crystal & symmetry & method & remark & energy of mixing from InSbSeTe2 and GaSbSeTe2 in the R3m structure [meV/atom] \\
\hline
InGaSb2Se2Te4 & Pm & HISS & doubtful: it includes the strain energy of another functional's geometry & 25.64 \\